Simulation summary

When Na2ThAs2 in P-3m1 is calculated with PBEsol+SOC, the mean atomic volume is 26 Å³ per atom.

When anatase (TiO2) (ε_[001] = -0.8%, uniaxial) is calculated with DFT (r2SCAN), the lowest zone-centre optic mode frequency (negative when imaginary) is 135.0 cm^-1.

When Ga4Ge2TeSe in #82 is calculated with PBEsol+D3 (remark: doubtful: the gap is so narrow that the bands may be inverted), the reciprocal of the direction-averaged inverse hole effective mass is 0.058 mₑ.

We ran PET-OMat-S (machine-learned potential) on Y5InN6 in #10 ((010)-plane biaxial strain: +2.4%, cell clamped out of plane) and found that its lowest zone-centre optic mode frequency (negative when imaginary) is 62.15 cm^-1.

When GaAlPAs in R3m (on the lattice of InAlPAs) is calculated with HSE03, the calculated direct gap E_g,dir is 1.225 eV.

When MgZn4Se2Te3 in I-4m2 (-2.4% uniaxial strain along [001]) is calculated with hybrid DFT (HSE06), the calculated direct gap E_g,dir is 2.153 eV, the E_strain is 1.879 meV atom⁻¹ and the uniaxial stress σ (positive in tension) is -0.890 GPa.

When RbLaO2 in #194 is calculated with hybrid DFT (HSE06), the calculated direct gap E_g,dir is 5.028 eV.

When K2PbBiSb in Ima2 is calculated with PET-MAD-S 1.6 (machine-learned potential), the polycrystalline shear wave velocity is 1.121 km s⁻¹ and the Debye characteristic temperature from elastic data is 105.9 K.

We ran DFT (r2SCAN) on La6Te4SO in C2/m (at 8 GPa) and found that its near-Fermi-level density of states (DOS, window half-width ≈ 0.4 eV) is 0.506 states/eV per atom.

When TaNi5 in #65 (biaxial ε_∥ = -0.75%, (001) plane) is calculated with EAM (force field), the E_strain is 1.054 meV atom⁻¹ and the mean in-plane normal stress in the tension-positive convention is -1.974 GPa.

We ran DFT (r2SCAN) on Na3InI2Cl4 in #2 ((001)-plane biaxial strain: +3%, cell clamped out of plane) (remark: without LO-TO splitting) and found that its top zone-centre optical mode is 215 cm^-1.

We ran r²SCAN+D3(BJ) on 3R-NbS2 (biaxial ε_∥ = +0.5%, (0001) plane) and found that its mean atomic volume is 20 Å³ per atom.